BC$_{14}$NSi$_{16}$ (space group P$\bar{4}$2m) by an optimally tuned hybrid → calculated band gap E$_g$ 2.2 eV
ordered In$_{0.5}$Ga$_{0.25}$Al$_{0.25}$Se (space group P3m1) by DD-RSH-CAM with spin-orbit coupling → calculated band gap E$_g$ 2.1 eV